Relaxed structures from a DFT study of B on C's site next to interstitial F in SiC (P63mc); 4H polytype, on the C site with 4 Si at 1.89 Å

They can include metastable forms, forms that only their symmetry keeps from distorting, and reference structures, such as a clean host or a free molecule. Many lattices were held, and may come from another functional. Learned potentials proposed many of the starting structures, and made any amorphous part.

A supercell with the defect (1 B, 79 C, 1 F and 80 Si atoms, charge +2), relaxed in r2SCAN:
161
Lattice="-6.1558 10.6622 0 7.6948 -2.6655 -10.0772 -12.3116 -5.3311 0" pbc="T T T"
Si -1.565 -2.683 -10.069
Si -3.083 -0.001 -10.075
Si 0.004 0.023 -10.068
F 2.231 -3.061 -8.69
C -6.157 -5.332 -8.19
C -3.082 -5.332 -8.189
C -7.695 -2.65 -8.19
C -4.651 -2.661 -8.189
C -1.635 -2.657 -8.188
C 4.707 -2.668 -8.194
C -9.227 -0.002 -8.187
C -6.157 0.006 -8.189
C -3.093 0.004 -8.185
C 3.101 0.022 -8.196
C -0.051 0.064 -8.187
C -10.735 2.669 -8.195
C -7.689 2.653 -8.19
C -4.617 2.671 -8.187
C -1.544 2.658 -8.197
C 1.538 2.666 -8.189
C -6.169 5.305 -8.196
C -3.037 5.267 -8.197
C 0.016 5.325 -8.188
B 1.176 -2.457 -7.981
Si -4.615 -6.22 -7.558
Si -6.173 -3.553 -7.561
Si -3.141 -3.556 -7.558
Si -7.688 -0.88 -7.556
Si -4.632 -0.886 -7.556
Si -9.217 1.77 -7.558
Si -6.153 1.774 -7.556
Si -3.084 1.778 -7.559
Si -0.019 1.813 -7.552
Si 3.09 1.803 -7.563
Si -7.711 4.415 -7.561
Si -1.5 4.391 -7.555
Si 1.554 4.439 -7.558
Si 0.084 7.103 -7.555
Si -0.218 -3.648 -7.483
Si -1.564 -0.878 -7.549
Si 4.627 -0.881 -7.545
Si 1.518 -0.658 -7.479
Si -4.621 4.437 -7.549
Si -2.711 6.902 -7.477
C -7.701 -6.213 -5.659
C -6.164 -3.555 -5.668
C -3.09 -3.557 -5.667
C -9.24 -3.55 -5.671
C -10.774 -0.888 -5.663
C -4.622 -0.886 -5.651
C -1.537 -0.89 -5.66
C -12.307 1.778 -5.663
C -9.234 1.776 -5.663
C -6.156 1.775 -5.65
C -3.079 1.782 -5.666
C -0.008 1.789 -5.66
C -10.776 4.441 -5.664
C -7.7 4.438 -5.666
C -1.54 4.446 -5.663
C -4.626 4.452 -5.665
C -3.083 7.115 -5.698
C -7.692 -0.884 -5.65
C 1.533 -0.844 -5.608
C -6.199 7.092 -5.611
Si -7.703 -2.67 -5.055
Si -4.621 -2.673 -5.054
Si -3.072 0.002 -5.054
Si -4.615 2.673 -5.053
Si -4.644 8.013 -5.054
Si -9.225 -5.311 -5.014
Si -6.153 -5.328 -5.04
Si -1.568 -2.661 -5.018
Si -12.307 0 -5.034
Si -9.239 0.001 -5.046
Si -6.156 0.001 -5.035
Si -0.017 0.022 -5.015
Si -13.832 2.687 -5.029
Si -10.767 2.668 -5.035
Si -7.699 2.666 -5.045
Si -1.543 2.67 -5.033
Si 1.536 2.67 -5.037
Si -9.239 5.329 -5.041
Si -6.17 5.315 -5.016
Si -3.087 5.314 -5.031
C -10.774 -2.665 -3.15
C -7.712 -2.682 -3.173
C -4.603 -2.683 -3.172
C -12.314 0 -3.15
C -9.246 -0.004 -3.153
C -3.055 -0.004 -3.171
C -13.853 2.665 -3.154
C -7.697 2.673 -3.153
C -4.61 2.69 -3.173
C -12.311 5.328 -3.153
C -9.23 5.326 -3.154
C -3.078 5.341 -3.155
C -4.616 7.994 -3.168
C -9.23 -5.33 -3.139
C -6.15 -0.003 -3.067
C 0.001 0.005 -3.138
C -10.773 2.665 -3.149
C -1.539 2.67 -3.148
C -6.158 5.325 -3.138
C -7.7 7.997 -3.14
Si -6.157 -1.867 -2.585
Si -7.75 0.917 -2.558
Si -4.539 0.935 -2.584
Si -7.694 -4.454 -2.516
Si -10.768 -4.44 -2.514
Si -12.31 -1.775 -2.517
Si -9.239 -1.783 -2.523
Si -3.075 -1.779 -2.527
Si -13.849 0.891 -2.52
Si -10.785 0.891 -2.517
Si -1.525 0.895 -2.518
Si -15.391 3.553 -2.52
Si -12.311 3.554 -2.518
Si -9.241 3.557 -2.518
Si -6.154 3.556 -2.517
Si -3.069 3.566 -2.52
Si -10.768 6.203 -2.528
Si -7.697 6.217 -2.516
Si -4.619 6.222 -2.52
Si -6.154 8.885 -2.52
C -6.15 -1.836 -0.693
Si -6.128 -0.015 -0.703
C -4.56 0.914 -0.692
C -10.763 -4.441 -0.624
C -12.31 -1.775 -0.623
C -9.233 -1.779 -0.627
C -13.851 0.892 -0.629
C -10.774 0.888 -0.625
C -7.704 0.891 -0.606
C -1.524 0.892 -0.626
C -9.232 3.546 -0.626
C -15.388 3.552 -0.628
C -12.311 3.554 -0.625
C -6.153 3.551 -0.623
C -3.076 3.559 -0.626
C -13.846 6.219 -0.623
C -10.767 6.207 -0.633
C -7.694 6.216 -0.623
C -4.616 6.221 -0.627
C -9.227 8.883 -0.629
C -6.148 8.884 -0.626
Si -13.847 -2.661 -0.001
Si -10.777 -2.669 0
Si -7.707 -2.672 -0.009
Si -15.388 0.009 -0.002
Si -12.32 0.001 -0.001
Si -3.04 -0.008 -0.023
Si -16.923 2.664 0
Si -13.851 2.666 -0.002
Si -4.615 2.679 -0.008
Si -18.451 5.33 -0.006
Si -15.386 5.326 -0.002
Si -12.312 5.328 0
Si -9.229 5.324 -0.006
Si -6.153 5.336 -0.001
Si -10.747 7.971 -0.026
Si -7.681 7.99 -0.003
